DFT results

Na2CoMn3O8 [C2/m]; r2SCAN+U; ρ: 4.12 g/cc